Computed values

HISS run on ZrTa3Al2C2 in P3m1, (11-20) surface plane, 4.7 Å thick finished: density of electronic states g(E) within roughly 0.2 eV on either side of the Fermi level = 0.386 states/eV per atom